gaseous Zn(OtBu)⁺, singlet, cation of: (tert-butoxo)zinc
functional: ωB97X-D3(BJ)
remark: the ion is at best metastable
distance between Zn and O: 1.779 Å

Zn(OH)(H2O)2-OIn(OH)2(H2O) in an aqueous medium, before any attack on the bond shown by the dash, its lowest tautomer has a proton moved
functional: B3LYP-D4/C-PCM
r(Zn–O_leaving): 1.995 Å

first transition state in the aqueous cleavage of the Zn-O bond of Zn(OH)(H2O)2-OZn(OH)(H2O)2 (a cluster model of an oxide of In, Ga, Zn or Sn, such as IGZO or ITO) by two HF, 3 further explicit waters, etchant at 1 mol/L, its parts already together, a path on which the metal first binds the new group; at this point: Zn-F forms
functional: B3LYP-D4/C-PCM
r(Zn–O_leaving): 1.962 Å
imag. freq. (abs. value): 119 1/cm
Zn-F distance (forming bond): 2.538 Å
∠(forming bond, bond to LG): 104 degrees

gaseous Zn(OSiH3), name: (siloxo)zinc
functional: ωB97X-D3(BJ)
distance between Zn and O: 1.809 Å